Calculated properties

Within HISS, the H-Sn pair (H_i–Sn_C) in cubic diamond (C) (net spin 0 μB at charge +1 and 1 μB at charge 0) (remark: the pair isn't bound at some charges; other motions may carry the capture; the carrier moves to other atoms on the way, and a lower barrier may exist; one vibration describes it poorly; such barriers missed their lab check, and real ones can be far lower) is found to have an activation barrier for capture of an electron at charge +1, Marcus model of 0.49 eV.
Within HSE06, the Sb-P pair (Sb_Ge–P_Ge) in Ge (net spin 0 μB at charge +2 and 1 μB at charge +1) (remark: one charge is never the lowest (negative U); the pair isn't bound at some charges; such values missed their lab check) is found to have an E(q = +2, Req of q = +1) − E(q = +2, Req of q = +2) of 0.26 eV, a Huang–Rhys factor on the q = +2 potential energy surface, starting from the q = +1 structure of 13, an effective phonon energy at charge +2, +2/+1 configuration coordinate of 20 meV, an effective phonon energy at charge +1, +2/+1 configuration coordinate of 14 meV and an emission FWHM at 0 K for hole capture in charge state +1 of 0.17 eV.
the gas-phase protolysis Ti(OH)3Br + H2O → Ti(OH)4 + HBr was studied in ωB97X-D3(BJ), where its bond length r(Ti–Br) (reactant 1, reacting bond) equals 2.38 Å, its Ti–Br Mayer bond order in the first reactant (reacting bond) equals 0.98, its first reactant's Hirshfeld charge on titanium equals 0.61 e, its r(H-O) for the reacting bond of reactant 2 equals 0.96 Å and its H-O Mayer BO (reacting bond, reactant 2) equals 1.00.
Within r2SCAN, an In atom (bonded to 5 O; 2.54 Å from the defect) at interstitial H (charge +1; as a hydroxyl; nearest metals Ga at 2.4 Å, In at 2.5 Å, In at 2.5 Å, Zn at 2.7 Å and Ga at 2.9 Å) in amorphous In-Ga-Zn oxide (In:Ga:Zn = 1:3:2) (remark: such values missed their lab check, which had only other elements; a learned potential made the glass) is found to have a C_Q (e²qQ/h) of ¹¹⁵In of -249 MHz and an asymmetry parameter η of the electric field gradient tensor of 0.80.
Within LAK on r2SCAN geometries, a Zn atom (bonded to 4 O; 3.20 Å from the defect) at an O vacancy holding two H (charge 0; as two H on metals; the missing O was bonded to 3 Ga; nearest metals Ga at 2.1 Å, Ga at 2.3 Å, Ga at 2.9 Å, Zn at 3.0 Å and Ga at 3.2 Å) in a-InGaZnO (In:Ga:Zn = 1:4:1) (remark: such values missed their lab check; a learned potential made the glass; includes a lasting rearrangement of the glass) is found to have a C_Q (e²qQ/h) of ⁶⁷Zn of -19.4 MHz.
the aqueous-phase hydrolysis of the In-O linkage by H3O⁺ in the InF2(H2O)-OIn(OH)2(H2O) cluster representing In2O3 (3 further explicit waters, etchant at 1 mol/L, hydrolysis) was studied in LC-ωPBE-D3(BJ)/SMD//B3LYP-D4 (remark: this method missed its lab check; the change with temperature is unreliable; the metal has fewer neighbors than in many solids, so may react far more easily than its film; the metal may hold too few waters; ωB97M-V's barriers on metals are below measured ones; forms with a further bridge, which can be much lower, were left out), where its common logarithm of the transition-state theory (TST) rate per bond per second in 1 molar etchant at 80 °C equals 5.8 and its common logarithm of the transition-state theory (TST) rate per bond per second in 1 molar etchant at 160 °C equals 7.0.
Within RPBE on r2SCAN geometries, vacancy-mediated Bi diffusion in IrO2 [P42/mnm] (on Ir's site, paired with a vacancy of Ir) (remark: not checked against measurements; activation energies built on it missed their lab check) is found to have a migration barrier Em (∥ [001]) of 4.10 eV, an Em (3D), upper bound of 4.15 eV and a peak energy of the highest impurity–vacancy exchange step, measured from the most strongly bound impurity–vacancy pair of 2.59 eV.
A Pt atom occupying an Al lattice site in sapphire (Al2O3) (charge -1, spin 1, about C3 symmetry, nucleus: Al with 6 O at 1.84 to 2.01 Å, 2.81 Å from the atom with the most spin, mean of 3 alike) was studied in DD-PBE0 on HSE06 geometries, where its aluminum-27 nuclear quadrupole coupling eQV_zz/h equals -1.89 MHz and its ∫(ρ↑ − ρ↓) dV over the atom's Voronoi cell equals -0.003 electrons.
Within HSE06 on r2SCAN+rVV10 geometries, strontium and tantalum co-doped HfO2, antipolar orthorhombic phase (Pbca), at 3.12% and 6.25% of cation sites, respectively (stress-free, one quasi-random Hf29Ta2SrO64 cell) (remark: not checked against measurements) is found to have a total energy relative to the ferroelectric orthorhombic phase (Pca21) of -13.4 meV per formula unit.
Within binary-encounter-Bethe (BEB) theory on G0W0 levels//ωB97X-D3(BJ), gaseous RhCp(CO)(OH2) (name: aqua(carbonyl)(cyclopentadienyl)rhodium) (remark: not checked against measurements) is found to have a peak value of the total electron ionisation cross-section Q_ion of 26.1 Å² and an electron energy E_max at peak ionization cross section of 75 eV.
The ligand transfer F* + GeCl4 → Cl* + GeFCl3, which hands Cl to a top Mg atom (originally bonded to 5 F) on MgF2(110) slab (1.58 nm² cell) was studied in rev-vdW-DF2//r2SCAN+rVV10 (remark: r2SCAN+rVV10 missed its lab check on barriers; the ligand ends on another atom; the products lie above the transition state; the saddle covers only part of the step), where its max_(i<j) (Ej − Ei) along the reaction path, including desorption equals 1.13 eV.
Within PBE0-D3(BJ)/SMD//B3LYP-D4 with no outer waters and a literature proton hydration energy, the aqueous half-reaction [TiF(OH)(H2O)4]²⁺ + e⁻ ⇌ [TiF(OH)(H2O)4]⁺ (remark: the same calculation in ωB97M-V/SMD missed its lab check; the method's mean absolute error on like measurements is 0.38 V) is found to have a standard reduction potential E° versus the standard hydrogen electrode of 0.39 V.